First-principles data

Task: estimate the rev-vdW-DF2 result for O8 W2 Zr1 (P-3m1, trigonal).
Answer: magnetic moment 0.0 μB per atom

Q: What does DFT-r2SCAN give for Ce7 O12 (R-3, rhombohedral) (remark: the magnetic order is undecided)?
A: The magnetic moment is 0.2 μB per atom.

Q: What does DFT-r2SCAN give for Hf2 P1 Zr1 (P42/n, tetragonal)?
A: The magnetic moment is 0.0 μB per atom.

Task: estimate the BEEF-vdW result for Ag4 Al2 Zn3 (P-1, triclinic).
Answer: magnetic moment 0.0 μB per atom

Q: What does DFT-r2SCAN give for Pd16C (Im-3m) (remark: the magnetic order is undecided)?
A: The magnetic moment is 0.2 μB per atom.

Task: estimate the r2SCAN+rVV10 result for cubic perovskite KBiO3.
Answer: magnetic moment 0.0 μB per atom

Q: What does r2SCAN+rVV10 give for Ge1 Hg1 S1 (Pmmn, orthorhombic)?
A: The magnetic moment is 0.0 μB per atom.

Q: What does r2SCAN+rVV10 give for Br3 Gd1 I3 K3 (R3, rhombohedral) (remark: the magnetic order is undecided)?
A: The magnetic moment is 0.7 μB per atom.

Q: What does r2SCAN+rVV10 give for LuYO2(O2) (Cm)?
A: The magnetic moment is 0.0 μB per atom.

Task: estimate the r2SCAN+rVV10 result for Ge1 Mn1 Te3 (R-3, rhombohedral).
Answer: magnetic moment 0.8 μB per atom

Q: What does r2SCAN+rVV10 give for CrVO4-type TlPO4?
A: The magnetic moment is 0.0 μB per atom.

Q: What does DFT-r2SCAN give for Mg3 N1 Y3 (Fd-3m, cubic)?
A: The magnetic moment is 0.0 μB per atom.

Q: What does r2SCANh give for Nb8 O28 Sn7 Zn1 (C2, monoclinic)?
A: The magnetic moment is 0.0 μB per atom.

Q: What does DFT-r2SCAN give for Cd2 Pt3 (P4/m, tetragonal)?
A: The magnetic moment is 0.0 μB per atom.

Task: estimate the DFT-r2SCAN result for B1 Lu1 Pt3 (P4mm, tetragonal).
Answer: magnetic moment 0.0 μB per atom

Task: estimate the DFT-r2SCAN result for Sb1 Ti1 (P213, cubic).
Answer: magnetic moment 0.0 μB per atom

Task: estimate the DFT-r2SCAN result for Cl2 Er2 O5 Sr3 (I4/mmm, tetragonal) (remark: 4f moments left out).
Answer: magnetic moment 0.0 μB per atom

Q: What does DFT-r2SCAN give for Cl3 La3 O7 Si2 (P21, monoclinic)?
A: The magnetic moment is 0.0 μB per atom.

Task: estimate the DFT-r2SCAN result for Ag2BeSiSe4 (I-4).
Answer: magnetic moment 0.0 μB per atom

Q: What does DFT-r2SCAN give for Cl1 F2 Gd1 (Cmcm, orthorhombic) (remark: the magnetic order is undecided)?
A: The magnetic moment is 1.8 μB per atom.

Task: estimate the DFT-r2SCAN result for BaMg11Ag (C2/m).
Answer: magnetic moment 0.0 μB per atom

Task: estimate the r2SCAN+rVV10 result for Cs3InF6 (Fm-3m).
Answer: magnetic moment 0.0 μB per atom

Q: What does DFT-r2SCAN give for CeRhSb (Pnma)?
A: The magnetic moment is 0.0 μB per atom.

Task: estimate the DFT-r2SCAN result for Nd5 Ni2 Sb1 (I4/mcm, tetragonal) (remark: 4f moments left out).
Answer: magnetic moment 0.0 μB per atom